DFT results

Q: What does PBEsol ΔSCF on r²SCAN+rVV10 geometries give for a surface Ir atom (bonded to 9 Ir, and to C and Co of the adsorbate; 0.2 Å above the adsorbate-free surface's top heavy atom; one of 2 alike) beside the adsorbed product of the step CoCp(CO)2 → Co(C5H5)(CO)* + CO* on pristine Ir(111) (surface coverage 0.98 nm⁻²) (remark: its lab check passed, but had no case like this; the product may have lower forms)?
A: The E_B(Ir 4f7/2) (E_F = 0, calibrated to one experimental line) is 60.44 eV and the Ir 4f7/2 chemical shift referenced to the substrate's own Ir 4f7/2 line is -0.37 eV.

Q: What does r²SCAN ΔSCF on r²SCAN+rVV10 geometries give for an Ir atom (in C10H14IrO4; bonded to 4 O, and to Si of the surface) of the adsorbed product of the step Si-H* + Ir(acac)3 → Si-Ir(acac)2* + Hacac on Si(100)-(2×1) with the dangling bond of every dimer atom saturated by one H (surface coverage 0.85 nm⁻²) (remark: its lab check passed, but had no case like this; its calibration, in a metal, may not carry over; the product may have lower forms; less sure for a transition metal in a compound)?
A: The Ir 4f7/2 XPS binding energy referred to the vacuum level of the surface before adsorption and calibrated to a single measured peak is 66.28 eV.